1. Al₃Ga₂P₄As (R3m, #160): DFT (PBEsol) single-crystal elastic constant C33 163.6 GPa, single-crystal elastic constant C44 40.98 GPa, Hill-averaged Poisson ratio 0.263, empirically estimated Vickers hardness 7.071 GPa, longitudinal sound speed in the polycrystalline material 6.599 km s⁻¹, speed of sound (shear waves, polycrystal) 3.742 km s⁻¹
2. YSi₂TaO₈ (I-4, #82): DFT (PBEsol) single-crystal elastic constant C33 317.6 GPa, single-crystal elastic constant C44 85.79 GPa, Hill-averaged Poisson ratio 0.304, longitudinal sound speed in the polycrystalline material 7.661 km s⁻¹, speed of sound (shear waves, polycrystal) 4.063 km s⁻¹, θ_D from elastic constants 629.8 K
3. VTi₂CN₂ (P3m1, #156): DFT (PBEsol) single-crystal elastic constant C33 542.0 GPa, single-crystal elastic constant C44 229.2 GPa
4. SnTiS₂Se₂ (P3m1, #156): PBE+D3(BJ) single-crystal elastic constant C33 39.61 GPa, single-crystal elastic constant C44 9.98 GPa